Calculated properties

| crystal | space group | system | functional | work function φ [eV] |
|---|---|---|---|---|
| TiCoAl intermetallic | Cmcm, #63 | (110) slab, 10.9 Å thick | HSE12 | 3.46 |
| ZrCoNiZn intermetallic | F4̄3m, #216 | (110) slab, 8.5 Å thick | r2SCAN+rVV10 | 4.10 |
| yttrium aluminum silicide YAlSi₂ | P3̄m1, #164 | (101̄1) slab, 13.5 Å thick | r2SCAN+SOC | 4.33 |
| Ti₂Pd₂In intermetallic | P4/mbm, #127 | (100) slab, 14.7 Å thick | DFT-HSE06 | 3.78 |